Simulation summary

r2SCAN meta-GGA predicts that GeIrO3 in No. 2 has a net magnetic moment μ of 0.00 μB per atom.
r2SCAN+rVV10 predicts that NiAu2As2 in No. 123 has a net magnetic moment μ of 0.00 μB per atom.
r2SCAN+rVV10 predicts that MoOCl2 in Immm has a net magnetic moment μ of 0.00 μB per atom.
r2SCAN meta-GGA predicts that NiPd6InTe in P4/mmm (remark: the magnetic order is undecided) has a net magnetic moment μ of 0.12 μB per atom.
r2SCAN+rVV10 predicts that CuTiTeO5 in No. 12 has a net magnetic moment μ of 0.00 μB per atom.
r2SCAN+rVV10 predicts that LaAlSiS5 in P212121 has a net magnetic moment μ of 0.00 μB per atom.
r2SCAN+rVV10 gives NiRh2Sb3 in No. 167 a net magnetic moment μ of 0.00 μB per atom.
r2SCAN meta-GGA predicts that SrZr3CS5 in No. 10 has a net magnetic moment μ of 0.00 μB per atom.
r2SCAN meta-GGA predicts that Zn3BN3 in No. 174 has a net magnetic moment μ of 0.00 μB per atom.
r2SCANh gives α-Na3SbS4 a net magnetic moment μ of 0.00 μB per atom.
r2SCAN+rVV10 predicts that Ru2Ag3As5 in No. 14 has a net magnetic moment μ of 0.00 μB per atom.
r2SCAN+rVV10 predicts that LaNbS4 in No. 15 has a net magnetic moment μ of 0.00 μB per atom.